r2SCAN-D4//rev-vdW-DF2 gives the sublimation 1/2 Al2(C11H21N3Si2)2(Me)2(s) → AlC12H24N3Si2(g) (C11H21N3Si2 has SMILES C[Si](C)(C)N=c1cccc([N-][Si](C)(C)C)[n-]1) (molecular crystal, space group P21/c, 4 formula units per primitive cell) (remark: the same calculation in rev-vdW-DF2 missed its lab check on differences between like compounds) a sublimation energy at 0 K without ZPE of 332.9 kJ/mol and a ΔH_sub(298 K) estimated as ΔE_static − 2RT of 328.0 kJ/mol. rev-vdW-DF2 gives solid Y(C11H24N3)(C5H5)2 (C11H24N3 has SMILES CC(C)[N-]C(=NC(C)(C)C)NC(C)C) (molecular crystal, space group Pbca, 8 formula units per primitive cell, hypothetical packing copied from the Er analogue) (remark: this method missed its lab check on differences between like compounds; this functional's sublimation energies depend on the pseudopotentials) a sublimation energy at 0 K without ZPE of 138.0 kJ/mol, a ΔH_sub(298 K) estimated as ΔE_static − 2RT of 133.1 kJ/mol, a negative of the intermolecular contribution to the lattice energy (−U_inter) of 142.4 kJ/mol and a monomer relaxation energy E(optimized) − E(crystal geometry) of -4.4 kJ/mol. rev-vdW-DF2 predicts that solid La(bipy)(hfac)3 (ordered model of a disordered molecular solid, space group P-1, 4 formula units in the primitive cell, assumed isostructural with the terbium analog) (remark: this method missed its lab check on differences between like compounds; this functional's sublimation energies depend on the pseudopotentials) has a sublimation energy at 0 K without ZPE of 173.0 kJ/mol, a ΔH_sub(298 K) estimated as ΔE_static − 2RT of 168.0 kJ/mol, a negative of the intermolecular contribution to the lattice energy (−U_inter) of 189.2 kJ/mol and a monomer relaxation energy E(optimized) − E(crystal geometry) of -16.3 kJ/mol. r2SCAN+rVV10//rev-vdW-DF2 gives solid In(C13H25N2)(Me)2 (C13H25N2 has SMILES CC(=CC(C)=NC(C)(C)C)[N-]C(C)(C)C) (molecular crystal, space group Fdd2, 2 formula units per primitive cell, hypothetical packing copied from the Al analogue) (remark: the same calculation in rev-vdW-DF2 missed its lab check on differences between like compounds; the real compound may be bridged, and far less volatile) a sublimation energy at 0 K without ZPE of 116.4 kJ/mol and a ΔH_sub(298 K) estimated as ΔE_static − 2RT of 111.5 kJ/mol. r2SCAN+rVV10//rev-vdW-DF2 predicts that solid Bi(C15H39N4Si3) (C15H39N4Si3 has SMILES C[Si](C)(C)[N-]CCN(CC[N-][Si](C)(C)C)CC[N-][Si](C)(C)C) (molecular crystal, space group R-3, Z = 2 in the primitive cell) (remark: the same calculation in rev-vdW-DF2 missed its lab check on differences between like compounds) has a sublimation energy at 0 K without ZPE of 143.3 kJ/mol and a sublimation enthalpy ΔH_sub at 298 K of 139.5 kJ/mol. rev-vdW-DF2 gives solid Er(C5H4SiMe3)3 (C5H4SiMe3 has SMILES C[Si](C)(C)c1cc[cH-]c1) (molecular crystal, space group Pbca, 8 formula units per primitive cell, an ordered model of a disordered crystal) (remark: this method missed its lab check on differences between like compounds; this functional's sublimation energies depend on the pseudopotentials) a sublimation energy at 0 K without ZPE of 156.7 kJ/mol, a ΔH_sub(298 K) estimated as ΔE_static − 2RT of 151.7 kJ/mol, a negative of the intermolecular contribution to the lattice energy (−U_inter) of 165.2 kJ/mol and a monomer relaxation energy E(optimized) − E(crystal geometry) of -8.5 kJ/mol. PBE0-D4//rev-vdW-DF2 gives solid Mn(C13H9)(CO)3 (C13H9 has SMILES c1ccc2c(c1)cc1cccc[c-]12) (molecular solid, space group P212121, 8 formula units in the primitive cell) (remark: the same calculation in rev-vdW-DF2 missed its lab check on differences between like compounds) a sublimation energy at 0 K without ZPE of 101.5 kJ/mol, a ΔH_sub(298 K) estimated as ΔE_static − 2RT of 96.6 kJ/mol and a D4 London dispersion contribution to the sublimation energy (no vibrations) of 108.2 kJ/mol. r2SCAN-D4//rev-vdW-DF2 gives solid Ho(C5H4SiMe3)3 (C5H4SiMe3 has SMILES C[Si](C)(C)c1cc[cH-]c1) (molecular crystal, orthorhombic, Pbca, Z = 8) (remark: the same calculation in rev-vdW-DF2 missed its lab check on differences between like compounds) a sublimation energy at 0 K without ZPE of 132.5 kJ/mol, a ΔH_sub(298 K) estimated as ΔE_static − 2RT of 127.5 kJ/mol and a D4 London dispersion contribution to the sublimation energy (no vibrations) of 96.7 kJ/mol. r2SCAN-D4//rev-vdW-DF2 predicts that solid Y(hmds)(C5Me5)2 (molecular solid, P-3, 6 f.u. per primitive cell, assumed isostructural with the lanthanum analogue) (remark: the same calculation in rev-vdW-DF2 missed its lab check on differences between like compounds) has a sublimation energy at 0 K without ZPE of 127.0 kJ/mol, a ΔH_sub(298 K) estimated as ΔE_static − 2RT of 122.0 kJ/mol and a D4 London dispersion contribution to the sublimation energy (no vibrations) of 94.6 kJ/mol. PBE0-D4//rev-vdW-DF2 predicts that solid Tb(bipy)(hfac)3 (ordered model of a disordered molecular solid, P-1 symmetry, primitive-cell Z = 4) (remark: the same calculation in rev-vdW-DF2 missed its lab check on differences between like compounds) has a sublimation energy at 0 K without ZPE of 144.2 kJ/mol, a ΔH_sub(298 K) estimated as ΔE_static − 2RT of 139.2 kJ/mol and a D4 London dispersion contribution to the sublimation energy (no vibrations) of 173.2 kJ/mol. rev-vdW-DF2 predicts that solid Ti(C10H18N2P)3 (C10H18N2P has SMILES CC(C)(C)c1n[n-]c(C(C)(C)C)p1) (ordered model of a disordered molecular solid, P-1 symmetry, primitive-cell Z = 2) (remark: this method missed its lab check on differences between like compounds; this functional's sublimation energies depend on the pseudopotentials) has a sublimation energy at 0 K without ZPE of 176.0 kJ/mol, a ΔH_sub(298 K) estimated as ΔE_static − 2RT of 171.0 kJ/mol, a negative of the intermolecular contribution to the lattice energy (−U_inter) of 180.3 kJ/mol and a monomer relaxation energy E(optimized) − E(crystal geometry) of -4.3 kJ/mol. r2SCAN-D4//rev-vdW-DF2 gives solid Fe(C11H19Si)2 (C11H19Si has SMILES CC(C)(C)[Si](C)(C)[c-]1cccc1) (molecular crystal, space group Pbcn, 4 formula units per primitive cell) (remark: the same calculation in rev-vdW-DF2 missed its lab check on differences between like compounds) a sublimation energy at 0 K without ZPE of 122.1 kJ/mol, a ΔH_sub(298 K) estimated as ΔE_static − 2RT of 117.2 kJ/mol and a D4 London dispersion contribution to the sublimation energy (no vibrations) of 89.0 kJ/mol. r2SCAN+rVV10//rev-vdW-DF2 predicts that the sublimation 1/2 Mg2(NiPr2)2(tBu)2(s) → MgC10H23N(g) (molecular crystal, space group P21/c, Z = 4 in the primitive cell) (remark: the same calculation in rev-vdW-DF2 missed its lab check on differences between like compounds) has a sublimation energy at 0 K without ZPE of 185.9 kJ/mol and a ΔH_sub(298 K) estimated as ΔE_static − 2RT of 180.9 kJ/mol. r2SCAN+rVV10//rev-vdW-DF2 gives solid Hf(iPr-amd)2Cl2 (molecular crystal, space group P21/c, 8 formula units per primitive cell, hypothetical packing copied from the Zr analogue) (remark: the same calculation in rev-vdW-DF2 missed its lab check on differences between like compounds) a sublimation energy at 0 K without ZPE of 144.0 kJ/mol and a ΔH_sub(298 K) estimated as ΔE_static − 2RT of 139.0 kJ/mol. rev-vdW-DF2 predicts that crystalline Y(C17H29)(C8H8) (molecular crystal, space group P21/c, Z = 4 in the primitive cell) (remark: this method missed its lab check on differences between like compounds; this functional's sublimation energies depend on the pseudopotentials) has a sublimation energy at 0 K without ZPE of 137.6 kJ/mol, a ΔH_sub(298 K) estimated as ΔE_static − 2RT of 132.6 kJ/mol, a negative of the intermolecular contribution to the lattice energy (−U_inter) of 141.4 kJ/mol and a monomer relaxation energy E(optimized) − E(crystal geometry) of -3.8 kJ/mol.